{"compound": "Bi3InY2", "space_group": "#164", "method": "r²SCAN", "E_form [eV per atom]": -0.60}
{"compound": "BiSn3Hg4Ra8", "space_group": "#221", "method": "PBEsol", "shear elastic modulus [GPa]": 14, "E [GPa]": 36}
{"compound": "Mg2YLa2", "space_group": "#139", "method": "r²SCAN", "site magnetic moment (max.) [μB]": 0.23, "saturation magnetization [T]": 0.00, "magnitude of the spin polarization at the Fermi level [%]": 0.00, "magnetic energy difference ΔE = E_other − E_FM (lowest-energy other order) [meV per magnetic atom]": -5}
{"compound": "GeO2", "space_group": "I4/m", "lab value": "GeO2 (phase not stated): formation enthalpy -538 kJ/mol (298 K)", "method": "r²SCAN+U", "E_form [eV per atom]": -1.85}
{"compound": "Sc2CS", "space_group": "#194", "method": "HSE06", "magnetization M [Bohr magnetons per atom]": 0.00}
{"compound": "Al2MgSiN4", "space_group": "#121", "system": "temperature: 300", "method": "Boltzmann equation in the hybrid HSE06", "Tr(κ_ph)/3 at 300 K at the HSE06 level [W m⁻¹ K⁻¹]": 121.6, "lowest directional lattice thermal conductivity at 300 K from the Boltzmann transport equation with HSE06 [W m⁻¹ K⁻¹]": 116.33, "max-to-min anisotropy ratio of the phonon thermal conductivity at 300 K from HSE06 BTE calculations": 1.07, "mean relative phonon linewidth at 300 K (BTE, HSE06) [%]": 0.23, "wave-like tunneling fraction of κ_L at 300 K from the Boltzmann transport equation with HSE06 [%]": 0.15}
{"compound": "BiB3O6", "space_group": "#4", "system": "without spin polarization", "method": "r²SCAN", "E_form [eV per atom]": -2.29}
{"compound": "Ta2Nb2Re3", "space_group": "I4/mmm", "system": "(217) surface", "method": "PBEsol", "work function Φ [eV]": 4.10}
{"compound": "Sn2SbO6", "space_group": "#136", "system": "(110) surface", "method": "r²SCAN+rVV10", "E_surf [J/m^2]": 0.80}
{"compound": "RuYSi3", "space_group": "#107", "system": "spin-orbit: if heavy", "method": "r²SCAN", "ω_log (r2SCAN, with any SOC correction) [meV]": 20.4, "clean-limit λ_L (r2SCAN, SOC-corrected where applicable) [nm]": 56, "clean-limit coherence length (r2SCAN, with any SOC correction) [nm]": 150, "relative width of the superconducting gap distribution on the Fermi surface in r2SCAN, with any spin-orbit coupling correction [%]": 52, "λ × mean-squared phonon energy from r2SCAN (SOC correction included, if any) [meV²]": 372}
{"compound": "V5P9", "space_group": "Cm", "method": "r²SCAN", "density [g/cc]": 4.69, "energy relative to the most stable decomposition products [meV/atom]": 14, "crystal binding energy relative to isolated atoms [eV per atom]": 4.53, "total DOS at the Fermi energy [per eV per atom]": 0.13}
{"compound": "CdCs2GeSe4", "space_group": "#121", "method": "r²SCAN+rVV10", "density [g/cc]": 5.01, "energy relative to the most stable decomposition products [meV/atom]": 19, "crystal binding energy relative to isolated atoms [eV per atom]": 3.19}